Simulation summary

[hybrid DFT (HSE06)] arsenic vacancy near the interface of (110)-oriented GaAs with HfO2, GaAs side of interface 1 (upper (110) face, against HfO2), 7.1 Å deep, coordinated by 4 Ga (remark: one site in one model; shallow levels aren't counted; the defect moves or rebonds away from this site): stable charge with the Fermi level at the VBM of GaAs = 1 e, stable charge with the Fermi level at the CBM of GaAs = -3 e
[hybrid DFT (HSE06)] near-interface V_O plus F for Al2O3 on Ga-terminated GaAs(001), 0.1 Å into the amorphous Al2O3 from interface 1, the upper cation-terminated (001) face of GaAs against Al2O3 (remark: one site in one model; shallow levels aren't counted): stable charge with the Fermi level at the VBM of GaAs = 1 e, stable charge with the Fermi level at the CBM of GaAs = -1 e